## ReTl3ClF6 (space group P4/mbm)
r²SCAN results
sizes of spin moments (with spin-orbit coupling, Re): 1.45 μB
net spin moment (with spin-orbit coupling): 2.94 μB per formula unit

## VCoTe2 (space group Cmce)
r2SCAN+rVV10 results
sizes of spin moments (with spin-orbit coupling, Co): 1.54 μB
sizes of spin moments (with spin-orbit coupling, V): 1.70 μB

## LiNp2MoO8 (space group Cmmm)
r²SCAN results
sizes of spin moments (with spin-orbit coupling, Np): 1.98 μB

## Co5PaP2 (space group Immm)
r²SCAN results
sizes of spin moments (with spin-orbit coupling, Pa): 0.18 μB
sizes of spin moments (with spin-orbit coupling, Co): 0.28 μB
net spin moment (with spin-orbit coupling): 0.91 μB per formula unit

## AlMn8Zr2Hf (space group P3m1)
r²SCAN results
sizes of spin moments (with spin-orbit coupling, Hf): 0.22 μB
sizes of spin moments (with spin-orbit coupling, Zr): 0.25 μB

## ordered Hf0.5Ti0.5CoIrGa (space group P-4m2)
r²SCAN results
sizes of spin moments (with spin-orbit coupling, Co): 1.47 μB

## EuAu2GaAl (space group P4/nmm)
r²SCAN results
sizes of spin moments (with spin-orbit coupling, Eu): 6.77 μB

## Rb3CmAt6 (space group C2)
r2SCAN+rVV10 results
sizes of spin moments (with spin-orbit coupling, Cm): 6.71 μB
net spin moment (with spin-orbit coupling): 6.86 μB per formula unit

## IrLaBa2O6 (space group C2/m)
r²SCAN results
sizes of spin moments (with spin-orbit coupling, Ir): 0.77 μB
net spin moment (with spin-orbit coupling): 1.76 μB per formula unit

## CsYPuBr6 (space group P-31c)
r2SCAN+U results
sizes of spin moments (with spin-orbit coupling, Pu): 5.37 μB
net spin moment (with spin-orbit coupling): 5.86 μB per formula unit

## Pt2NiSc (space group I4/mmm)
r²SCAN results
sizes of spin moments (with spin-orbit coupling, Ni): 0.74 μB
net spin moment (with spin-orbit coupling): 0.78 μB per formula unit

## Pa3LiRb3S8 (space group R-3m)
r2SCAN+rVV10 results
sizes of spin moments (with spin-orbit coupling, Pa): 0.74 μB
net spin moment (with spin-orbit coupling): 2.72 μB per formula unit